formula, space group, theory, energy of formation [eV per atom]
Er₂Mn₃Co₄B₆, R-3m, r2SCAN, -0.3
Mn₂Zn₃Sb₄, P3m1, r2SCAN+rVV10, 0.0
Zr₈C₄N₃, C2/m, r2SCAN, -1.4
ScC₃Bi₄, P3m1, r2SCAN+rVV10, -0.1
Ta7Si, P2/m, r2SCAN, -0.2
LaAuS, R-3m, r2SCAN+rVV10, -1.6
Zn3O, P2221, r2SCAN, -0.8
1T-vanadium(IV) sulfide, P-3m1, r2SCAN+D4, -1.0
Zn₂AuSbO₆, C2/m, r2SCAN+rVV10, -1.2
AuSbS₃, C2/m, r2SCAN+rVV10, -0.1
Mn₄AlW₂SiO₁₂, P-1, r2SCAN+U, -2.3
Cs₂SrTe₂, Ibam, r2SCAN, -1.5
Cr₅Sn, C2/m, r2SCAN, 0.1
PrMn₂Si₂, I4/mmm, r2SCAN, -0.6
Sr₂YBiSe₅, C2/m, r2SCAN, -1.8
Ag₂AlF₆, Pnnn, r2SCAN, -2.4